Computed values

crystal & space group & case & method & result \\
\hline
Sr$_2$AgSc$_2$Ge$_2$VO$_{12}$ & I4$_1$/acd, tetragonal & - & PBEsol & B$_0$ 113 GPa \\
Fe2AlGe2 & P-4c2 & - & r²SCAN & total magnetic moment per atom 0.08 Bohr magnetons per atom \\
Cs$_4$Re$_2$O$_9$ & P4/n, tetragonal & - & r2SCAN0 & V/N 28.1 Å³/atom \\
CuAu$_3$Ga$_2$Al$_2$Te$_8$ & P-4, tetragonal & - & HSE06 & V/N 29.4 Å³/atom \\
Ra2HgSn & Amm2 & - & r²SCAN & V/N 42.5 Å³/atom \\
Ta$_6$V$_3$O$_{11}$ & P-3m1, trigonal & - & r2SCAN+U & ΔH$_f$ -2.42 eV atom⁻¹ \\
FeNi$_8$ & I4/mmm, tetragonal & - & r²SCAN & ΔH$_f$ -0.06 eV atom⁻¹ \\
Bi$_8$Fe$_5$Cr$_3$O$_{24}$ & P1, triclinic & - & r2SCAN+U, an upper bound & polar well depth 10.9 meV/atom; polarisation reversal barrier 32.3 meV/atom \\
AlRhO$_3$ & R3c, rhombohedral & - & r²SCAN & V/N 9.6 Å³/atom \\
Ti$_3$TaFe$_2$NiIrAs$_4$ & Pmm2, orthorhombic & - & Meep, on r2SCAN with the gap of HSE06 & wire-grid polarizer extinction ratio at 365 nm 51.8 dB; wire-grid transmittance T at λ = 365 nm 57 % \\
RbGe$_{16}$Si$_3$As$_3$ & R3m, rhombohedral & temperature: 300 & Boltzmann equation in PET-MAD, on a structure that the potential relaxed and DFT didn't & orientationally averaged κ$_{ph}$ at room temperature from the BTE with MLIP force constants 6.92 W/m·K; largest eigenvalue of the κ$_l$ tensor at room temperature (MLIP + BTE) 7.27 W/m·K; lattice contribution to the thermal conductivity at room temperature, minimized over direction (Boltzmann equation, ML interatomic potential) 6.74 W/m·K; ratio of maximum to minimum directional lattice thermal conductivity at room temperature from the Boltzmann transport equation with a machine learning interatomic potential 1.08; κ$_L$,avg (300 K, isotopically pure, BTE, MLIP) 7.07 W/m·K; average phonon linewidth as a percentage of frequency at room temperature from a BTE calculation with a machine learning potential (MLP) 0.66 % \\
Ba$_2$LaPN$_4$ & P2$_1$/m, monoclinic & - & HSE06 & computed band gap 2.02 eV \\
Ru$_4$Nb$_{10}$O$_7$ & P4/mmm, tetragonal & - & r²SCAN & V/N 13.4 Å³/atom \\
Ba$_2$ErPaO$_6$ & C2/m, monoclinic & - & r2SCAN+rVV10 & V/N 16.4 Å³/atom \\
CsAlS$_2$ & C2/c, monoclinic & temperature: 300 & r²SCAN & lattice contribution to the thermal conductivity at room temperature, maximized over direction (Boltzmann equation, r2SCAN functional) 6.56 W/m·K; directionally averaged lattice thermal conductivity κ$_l$ at room temperature for a monoisotopic composition (Peierls–Boltzmann equation, r2SCAN) 2.58 W/m·K; four-phonon contribution to the total scattering rate of heat-carrying phonons at room temperature (BTE, r2SCAN) 19.0 %; mean free path above which phonons carry half of the heat at room temperature (Boltzmann transport, r²SCAN) 10.1 nm; κ$_{lat}$ along the a axis at room temperature from the phonon Boltzmann equation in r2SCAN 1.43 W/m·K; component of the lattice thermal conductivity tensor along b at room temperature (DFT-r2SCAN, BTE) 0.50 W/m·K \\
CsCuO & Cmcm, orthorhombic & temperature: 300 & Boltzmann equation in PET-MAD, on a structure that the potential relaxed and DFT didn't & orientationally averaged κ$_{ph}$ at room temperature from the BTE with MLIP force constants 1.10 W/m·K; largest eigenvalue of the κ$_l$ tensor at room temperature (MLIP + BTE) 1.97 W/m·K; lattice contribution to the thermal conductivity at room temperature, minimized over direction (Boltzmann equation, ML interatomic potential) 0.55 W/m·K; ratio of maximum to minimum directional lattice thermal conductivity at room temperature from the Boltzmann transport equation with a machine learning interatomic potential 3.60; κ$_L$,avg (300 K, isotopically pure, BTE, MLIP) 1.10 W/m·K; average phonon linewidth as a percentage of frequency at room temperature from a BTE calculation with a machine learning potential (MLP) 7.30 % \\